The reaction Hf(NMe2)4 → HfC8H24N4(H)* (in which the surface's O-H bond parts, with what it took from the surface in brackets; Hf(NMe2)4 = tetrakis(dimethylamido)hafnium) at a full inhibitor layer of p-toluidine (bound by toluidine + OH* → C7H8N* + H2O; 4.2 per nm²), less one molecule per cell, on amorphous HfO2 surface bearing 6.7 OH groups per nm² (1.19 nm² surface unit cell, gas-phase pressure of 10 Pa) was studied in transition-state theory on r²SCAN+rVV10 (remark: not checked against measurements; one patch of a glass that a learned potential made; with estimated vibrations), where its activation energy of the reaction from the adsorbed state, from the local Arrhenius slope at 250 °C equals 0.60 eV, its log10(ν / s⁻¹) of the reaction out of the adsorbed state at 250 °C equals 9.1, its log10[k(250 °C)/s⁻¹] for the adsorbed precursor state reacting equals 3.3, its decadic logarithm of the reverse reaction rate constant, k in s⁻¹, at 250 °C equals 10.5 and its log10 of forward reaction events per site per second at 250 °C, disregarding the reverse reaction equals -3.7.
Bis(ethylbenzene)molybdenum adsorbed on bare C54-TiSi2(001) (1.57 nm² cell) was studied in transition-state theory on optB88-vdW//r²SCAN+rVV10 (remark: not checked against measurements; a structure isn't fully relaxed; the adsorbed molecule has a nearly broken bond; the slab has a lower form), where its Arrhenius Ea for molecular desorption at 250 °C equals 2.67 eV, its common logarithm of k_des in s⁻¹ for the molecularly adsorbed species leaving intact at 150 °C equals -12.0, its common logarithm of k_des in s⁻¹ for the molecularly adsorbed species leaving intact at 250 °C equals -5.9, its common logarithm of k_des in s⁻¹ for the molecularly adsorbed species leaving intact at 350 °C equals -1.8 and its common logarithm of k_des in s⁻¹ for the molecularly adsorbed species leaving intact at 450 °C equals 1.1.
Within transition-state theory on optB88-vdW//r²SCAN+rVV10, HfCl4 adsorbed on a full inhibitor layer of 1-hexene (bound by BuCHCH2 → C6H11* + ½ H2; 2.7 per nm²), less one molecule per cell, on bare copper(111) (1.48 nm² surface unit cell, gas-phase pressure of 10 Pa) (remark: not checked against measurements; the inhibitors move aside, over an unknown barrier; with estimated vibrations) is found to have a log10 θ_mol,eq (fractional, non-reactive) at 250 °C of -0.6.
Within transition-state theory on optB88-vdW//r²SCAN+rVV10, the reaction O-[C10H23Si]* + HfCp(NMe2)3 → O-Hf(C5H5)(NMe2)2* + [C10H23Si]NMe2 (HfCp(NMe2)3 = (cyclopentadienyl)tris(dimethylamido)hafnium) at a full inhibitor layer of (dimethylamino)dimethyl(octyl)silane (bound by SiMe2(nOct)(NMe2) + H* → SiC10H23* + C2H7N; 2.8 per nm²) on amorphous SiO2 with 4.1 OH per nm² (1.45 nm² cell, gas at 10 Pa) (remark: not checked against measurements; a higher saddle may lie on the way; a spectator ligand has slipped on or left its metal; an unconfirmed saddle; one patch of a glass that a learned potential made; the slab has a lower form; with estimated vibrations) is found to have a decadic logarithm of the reverse reaction rate constant, k in s⁻¹, at 250 °C of 8.7.
Within rev-vdW-DF2//r²SCAN+rVV10, tricarbonyl(trimethylenemethane)ruthenium adsorbed on a full inhibitor layer of (dimethylamino)trimethylsilane (bound by SiMe3(NMe2) + H* → SiC3H9* + C2H7N; 3.4 per nm²), less one molecule per cell, on Si(100)-(2×1) with one Si–OH and one Si–H per dimer and all Si–OH sites along the same edge of the row (simulation cell cross-section 1.18 nm²) (remark: not checked against measurements) is found to have a molecular ΔE_ads (negative for binding) of -0.70 eV.
The reaction MoF6 → MoF4* + F* + F* at a full inhibitor layer of ethanol (bound by EtOH → C2H5O* + ½ H2; 5.9 per nm²) on bare Mo(110) (1.54 nm² cell, gas at 10 Pa) was studied in transition-state theory on optB88-vdW//r²SCAN+rVV10 (remark: not checked against measurements; an upper limit; the inhibitors move aside, over an unknown barrier; with estimated vibrations), where its log10 of the reactive uptake coefficient at 400 °C equals 0.0.
An inhibitor layer of iodoethane (bound by EtI → C2H5* + I*) on bare TiN(100) (1.78 nm² cell) was studied in optB88-vdW//r²SCAN+rVV10 (remark: r2SCAN+rVV10 missed its lab check on layers' densities and losses; its electronic state is in doubt), where its saturated surface coverage, with filling stopped when sites run out or the energy gain per further molecule is more than 0.6 eV below that of the first equals 2.2 molecules per nm².
Within optB88-vdW//r²SCAN+rVV10, the reaction Ge-H* + MoF6 → Ge-MoF5* + HF on Ge(100)-(2×1), with one H on each dimer atom (1.28 nm² cell) (remark: not checked against measurements) is found to have a reaction energy from the separated reactants to the separated products of -0.05 eV.
(cyclopentadienyl)tris(dimethylamido)zirconium adsorbed on a full inhibitor layer of aniline (bound by aniline → C6H6N* + ½ H2; 2.7 per nm²) on bare W(110) (1.48 nm² cell) was studied in transition-state theory on optB88-vdW//r²SCAN+rVV10 (remark: not checked against measurements; with estimated vibrations), where its common logarithm of k_des in s⁻¹ for the molecularly adsorbed species leaving intact at 150 °C equals 6.1.
The reaction [C4H9S]* + HfCl4 → Cl* + [C4H9S]HfCl3 at a full inhibitor layer of butanethiol (bound by BuSH + OH* → C4H9S* + H2O; 5.5 per nm²), less one molecule per cell, on hydroxylated wurtzite ZnO(0001), with 5.6 bridging OH per nm² (1.44 nm² cell) was studied in ωB97M-V//r²SCAN+rVV10 (remark: not checked against measurements; other bonds change too; the polar slab has an unscreened field), where its reaction energy from the separated reactants to the separated products equals 1.34 eV.
Within transition-state theory on r²SCAN+rVV10, the reaction F* + Hf(MeCp)2Me(OMe) → OMe* + Hf(MeCp)2MeF (Hf(MeCp)2Me(OMe) = methoxo(methyl)bis(methylcyclopentadienyl)hafnium) on fluorine-functionalized amorphous Al2O3 at a coverage of 7.2 F/nm² (2.22 nm² surface unit cell, gas-phase pressure of 10 Pa) (remark: this method missed its lab check on sticking probabilities; a higher saddle may lie on the way; one patch of a glass that a learned potential made; the slab has a lower form) is found to have an activation energy of the reaction from the adsorbed state, from the local Arrhenius slope at 250 °C of 1.15 eV, a log10(ν / s⁻¹) of the reaction out of the adsorbed state at 250 °C of 12.1, a log10[k(250 °C)/s⁻¹] for the adsorbed precursor state reacting of 1.0, a decadic logarithm of the reverse reaction rate constant, k in s⁻¹, at 250 °C of 7.3 and a log10 of the reactive uptake coefficient at 250 °C of -0.3.
Within transition-state theory on rev-vdW-DF2//r²SCAN+rVV10 (no better than guessing on published processes), the initial uptake of tricarbonyl(2,3-dimethylbutadiene)ruthenium with no inhibitor on bare cubic TaN(100), distorted versus methylated amorphous SiO2 (a model of SiOCH), with 2.8 Si-CH3 and 1.4 OH per nm² (P_prec = 10 Pa) (remark: this method missed its lab check on sticking probabilities; first steps on ideal surfaces, not a film's selectivity; one patch of a glass that a learned potential made; the limits are for a further step that takes 1 s or no time; the slab may have a lower form; this approach missed its lab check on selectivity; uptake on SiOCH may be too low; uptake on TaN(100) may be too high) is found to have a lower-bound log₁₀ uptake-rate ratio, TaN(100)/SiOCH, at 250 °C of 12.6, a lower-bound log₁₀ uptake-rate ratio, TaN(100)/SiOCH, at 350 °C of 11.6, an upper estimate of the log10 relative uptake rate, TaN (100) versus SiOCH, at 250 °C of 15.0 and an upper estimate of the log10 relative uptake rate, TaN (100) versus SiOCH, at 350 °C of 14.0.
The reaction SiMe3(NMe2) → SiMe3* + NMe2* (SiMe3(NMe2) = (dimethylamino)trimethylsilane) on bare β-Mo2N(001) (simulation cell cross-section 1.44 nm²) was studied in r²SCAN+rVV10 (remark: not checked against measurements; r2SCAN+rVV10's magnetism here may be an artefact; the path was followed in a higher electronic state; the slab has a lower form), where its ΔE, separated reactants → adsorbed products equals -1.58 eV.
The reaction Ru(EtCp)2 → C14H17Ru* + H* (by C-H scission; Ru(EtCp)2 = bis(ethylcyclopentadienyl)ruthenium) at a full inhibitor layer of aniline (bound by aniline + OH* → C6H6N* + H2O; 2.7 per nm²) on amorphous MoO3 with 4.1 × 10¹⁴ OH/cm² (model of Mo native oxide) (1.46 nm² surface unit cell, gas-phase pressure of 10 Pa) was studied in transition-state theory on HSE06-D3(BJ)//r²SCAN+rVV10 (remark: not checked against measurements; from a constrained structure, not a true saddle; one patch of a glass that a learned potential made; with estimated vibrations), where its activation energy of the reaction from the adsorbed state, from the local Arrhenius slope at 250 °C equals 1.56 eV, its log10[k(250 °C)/s⁻¹] for the adsorbed precursor state reacting equals -1.5, its decadic logarithm of the reverse reaction rate constant, k in s⁻¹, at 250 °C equals 2.2 and its log10 of forward reaction events per site per second at 250 °C, disregarding the reverse reaction equals -6.7.
Within transition-state theory on optB88-vdW//r²SCAN+rVV10, triisobutylaluminium adsorbed on a full inhibitor layer of aniline (bound by aniline → C6H6N* + ½ H2; 1.9 per nm²), less one molecule per cell, on bare ruthenium(0001) (1.57 nm² surface unit cell, gas-phase pressure of 10 Pa) (remark: not checked against measurements; with estimated vibrations) is found to have a log10 θ_mol,eq (fractional, non-reactive) at 250 °C of 0.0.
Within rev-vdW-DF2//r²SCAN+rVV10, the reaction O-[C3H9Si]* + MoO2Cl2 → O-MoO2Cl* + [C3H9Si]Cl at a full inhibitor layer of (dimethylamino)trimethylsilane (bound by SiMe3(NMe2) + H* → SiC3H9* + C2H7N; 2.3 per nm²) on hydroxylated rutile-type SnO2(110) with 4.7 μ1-OH and 4.7 μ2-OH per nm² (simulation cell cross-section 1.29 nm²) (remark: not checked against measurements; an unconfirmed saddle; sensitive to the slab's thickness) is found to have a transition-state energy relative to the separated reactants of 2.13 eV and an ETS − EIS, with the adsorbed state as initial state (IS) of 2.34 eV.